DFT results

## Cu₇Zn₂(101̄0) [P6̄2m, #189], 6.0 Å thick film
HSE06 results
vacuum work function: 4.44 eV